[r2SCAN+rVV10] RuCpEt(CO)2 adsorbed on bare Cu2O(111), molecularly adsorbed at 0.81 per nm² (remark: the surface is metastable, as it has a lower form): closest bonding distance of adsorbate Ru to surface Cu = 2.58 Å, closest bonding distance of adsorbate C to surface Cu = 2.00 Å, maximum adsorption-induced Ru–C bond length change = 0.072 Å, maximum adsorption-induced C–O bond length change = 0.012 Å, largest Δr(C–C) upon adsorption = 0.010 Å
[rev-vdW-DF2] RuO4 adsorbed on the clean Cu(111) surface, molecularly adsorbed at 1.14 per nm²: closest bonding distance of adsorbate Ru to surface Cu = 2.68 Å